## otherwise H-covered Si(110), reaction GeH3Cl(g) → GeH3* + Cl* (dissociative adsorption) at two bonded surface atoms (bare Si and bare Si), 1.25 nm² cell
HSE06-D3(BJ)//r2SCAN+rVV10 with a ωB97M-V cluster correction results
remark: r2SCAN+rVV10 missed its lab check on barriers
activation barrier (from the adsorbed state): 0.16 eV
transition-state energy (relative to the separated reactants): -0.48 eV
reverse barrier: 2.39 eV
overall barrier (largest rise from any state to a later one): 0.16 eV

## model SiOCH: methylated a-SiO2, 2.8 Si-CH3 nm⁻², 1.4 OH nm⁻², reaction O-H* + SiMe2(tBu)(NMe2) → O-SiMe2(tBu)* + HNMe2 (SiMe2(tBu)(NMe2) = (tert-butyl)(dimethylamino)dimethylsilane), 1.45 nm² cell
HSE06-D3(BJ)//r2SCAN+rVV10 results
remark: r2SCAN+rVV10 missed its lab check on barriers; one patch of a glass that a learned potential made; the slab may have a lower form
activation barrier (from the adsorbed state): 0.65 eV
transition-state energy (relative to the separated reactants): -0.26 eV

## a-MoO3 surface (4.1 OH nm⁻²) representing the native oxide of molybdenum, reaction C6H6N* + H2O → aniline + OH* at a full inhibitor layer of aniline (bound by aniline + OH* → C6H6N* + H2O; 2.7 per nm²), 1.46 nm² cell
HSE06-D3(BJ)//r2SCAN+rVV10 results
remark: r2SCAN+rVV10 missed its lab check on layers' densities and losses; from a constrained structure, not a true saddle; one patch of a glass that a learned potential made
activation barrier (from the adsorbed state): 0.58 eV
transition-state energy (relative to the separated reactants): 0.54 eV

## O-MoOCl3*-bearing amorphous Al2O3 surface with 7.2 OH per nm², made by O-H* + MoOCl4 → O-MoOCl3* + HCl, reaction MoOCl3* + H2 → MoHCl3(OH)*, 1.11 nm² cell
HSE06-D3(BJ)//r2SCAN+rVV10 results
remark: not checked against measurements; one patch of a glass that a learned potential made; the slab has a lower form
activation barrier (from the adsorbed state): 2.08 eV
transition-state energy (relative to the separated reactants): 1.94 eV
reaction energy (from the separated reactants to the adsorbed products, with the surface annealed): 0.29 eV